crystal, space group, system, theory, remark, net magnetization [μB/atom], experiment
cubic Co, "Pm-3n, no. 223", -, OFR2, -, 1.70, Co (P63/mmc): saturation moment per atom = 1.72 μB (from saturation magnetisation)
tetragonal FeIr2Al3, "P4/mmm, no. 123", -, optB88-vdW, -, 0.00, -
cubic TiRhCoCu, "F-43m, no. 216", -, LDA, -, 0.05, -
tetragonal Mn2CuNiSe4, "P-42m, no. 111", -, PBEsol, -, 0.88, -
tetragonal Fe2CrCSn, "P4/mmm, no. 123", +2% equibiaxial strain in (001), MGGAC, -, 1.19, -
cubic Ni2CoSn, "F-43m, no. 216", -, SCAN, -, 0.53, -
Ni2AuAl, F-43m, on the lattice of Ni2AuSn, LDA, -, 0.00, -
Sr2MnNbO6, Fm-3m, -, PBEsol, -, 0.20, -
EuCu2Al3, P6/mmm, -, PBEsol+U, -, 1.17, -
tetragonal Hf5Mn4Co, "P4/mmm, no. 123", -, HSE12s, doubtful: it relaxed to a cell whose proportions differ from the given one's by over 8%, 0.90, -
tetragonal FeCoAl2, "P4/mmm, no. 123", "P4/mmm-ordered, unlike-pair fraction 67%", LDA, -, 0.10, -
rhombohedral SrCuF6, "R-3m, no. 166", -, WC, "doubtful: the run may have ended in a false, metastable or unconverged electronic or spin state", 0.00, -
monoclinic Fe9Ge, "C2/m, no. 12", uniaxially strained by +2.4% along [001], r²SCAN, -, 2.25, -
orthorhombic CeGa, "Cmcm, no. 63", -, LDA, -, 0.32, -
Mn2S3, R-3c, -, optB86b-vdW, -, 0.00, -
trigonal MnRe2O8, "P-3m1, no. 164", +1.5% equibiaxial strain in (0001), r2SCAN+rVV10, not the ground state, 0.45, -